Simulation summary

- SnWO4 (Pnna), electrons: r2SCAN+SOC S (600 K, doping 1e+18 cm⁻³) -687 μV K⁻¹, S (600 K, doping 1e+19 cm⁻³) -489 μV K⁻¹, S (600 K, doping 1e+20 cm⁻³) -292 μV K⁻¹, S (600 K, doping 1e+21 cm⁻³) -108 μV K⁻¹
- CaHfSi2O7 (C2): DFT (r2SCAN) high-frequency dielectric constant ε$_∞$ 3.11, ionic permittivity 8.06, refractive index n 1.76, double refraction 0.046, sub-bandgap reflectance 0.076, high-frequency polarizability α$_∞$ 13.3 Å³ per formula unit
- melilite-type Eu$_2$MgSi$_2$O$_7$, at 600 K: DFT (r2SCAN) κ$_L$ along a in a single 100 nm grain 1.4 W/m·K, phonon thermal conductivity in the b direction inside one 100 nm grain 1.4 W/m·K, κ$_L$ ∥ c (within one 100 nm grain) 0.78 W/m·K
- gamma-zirconium monohydride: DFT (r2SCAN) d$_{NN}$(Zr–H) 2.04 Å
- potassium tetrafluorocuprate(II) (K$_2$CuF$_4$) (Cmce): r2SCAN and HSE06 high-frequency dielectric constant ε$_∞$ 2.09, ionic permittivity 4.52, refractive index n 1.45, double refraction 0.006, sub-bandgap reflectance 0.033, high-frequency polarizability α$_∞$ 6.89 Å³ per formula unit
- K$_3$OI (Pm-3m), at 300 K: r2SCAN+rVV10 frequency ω at which the normalized cumulative κ$_L$ reaches 50% 51 cm⁻¹, frequency ω at which the normalized cumulative κ$_L$ reaches 90% 189 cm⁻¹
- PbVO3Cl (Pnma): r2SCAN and r2SCAN+rVV10 ω$_{LO}$,max 1012 cm⁻¹
- MgAlON (Pca2$_1$): DFT (r2SCAN) Mg rms displacement from equilibrium along a, ⟨u_a²⟩^(1/2), at 298 K 0.069 Å, rms displacement of Mg along the b axis at 298 K 0.068 Å, Mg c-axis RMS displacement at 298 K 0.075 Å, Al rms displacement from equilibrium along a, ⟨u_a²⟩^(1/2), at 298 K 0.058 Å, rms displacement of Al along the b axis at 298 K 0.060 Å, Al c-axis RMS displacement at 298 K 0.060 Å